[DFT (LDA)] Mn₂PtO₆ [C2/m]: total magnetic moment per atom = 0.0 Bohr magnetons per atom
[r²SCAN+rVV10] FeBrF [Cm]: maximum atomic magnetic moment μ_max = 3.31 μ_B, net magnetization = 0.82 T, energy of the lowest non-ferromagnetic order relative to the ferromagnetic state = 1 meV per magnetic atom
[DFT-r2SCAN] ThFe₃B₂ [P6/mmm]: cell volume per atom = 12 Å³/atom
[DFT-PBE] Cs₂HfTe₃ [C2/c], spin polarization neglected: theoretical smallest direct gap = 1.09 eV
[DFT-r2SCAN] YCo₆ [I4/mmm]: enthalpy of formation = 0.0 eV atom⁻¹
[DFT-r2SCAN] Cs2Pt3Se4 [Fmmm]: crystal density = 7.19 g/cm^3, energy relative to competing phases = -18 meV atom⁻¹, E_coh = 4.01 eV atom⁻¹
[r²SCAN+U] Ac2CoMoO6 [P-1]: cell volume per atom = 13 Å³/atom
[r²SCAN+rVV10] HgPo [P3₁21]: shear modulus = 13 GPa, modulus of elasticity in tension = 33 GPa
[HSEsol] ordered Au₂Te₀.₃S₀.₇ [P1]: cell volume per atom = 26 Å³/atom
[DFT-r2SCAN] Th₂CuGa₆ [Fm3̄m]: total magnetic moment per atom = 0.0 Bohr magnetons per atom
[DD-r²SCANH with spin-orbit coupling] NaBaBi [P6̄2m]: DD-r2SCANH minimum direct gap minus fundamental gap = 0.00 eV
[DFT-r2SCAN] Hf₂ReB₆ [P6/mmm]: B_0 = 278 GPa
[r²SCAN+rVV10] LiSiN [Cmcm]: cell volume per atom = 11 Å³/atom
[r²SCAN+rVV10] Ag₂CdSnSe₄ [Pmn2₁]: cell volume per atom = 27 Å³/atom
[BEEF-vdW] CsNa2Sb [Fm-3m], compare: structure: BEEF-vdW formation energy = -0.363 eV atom⁻¹, BEEF-vdW ensemble standard deviation of the formation energy = 0.125 eV atom⁻¹, BEEF-vdW error estimate for the energy above the trial's reported lower-lying structure = 45 meV atom⁻¹, proportion of the ensemble in which it is energetically favoured over the lower-lying structure from its trial report = 5 %
[r²SCAN+rVV10] TiMnSb₂ [P3̄m1]: crystal density = 6.69 g/cm^3, energy relative to competing phases = -13 meV atom⁻¹, E_coh = 3.91 eV atom⁻¹, density of states at the Fermi level = 0.45 per eV per atom